Calculated properties

Task: estimate the hybrid DFT (HSE06) result for near-interfacial O_i defect in an a-Al2O3/a-SiO2 stack (5.5 Å from interface 1 in a-SiO2, bonded to 2 Si for q = +1 and to 2 Si for q = -2) (remark: one site in one model; shallow levels aren't counted; includes a wider rearrangement of the stack; the defect moves or rebonds away from this site; its depth differs with its charge).
Answer: stable defect charge at E_F − E_V = 0, with E_V that of a-Al2O3 1 e and charge state of lowest formation energy at the conduction band minimum of amorphous Al2O3 -2 e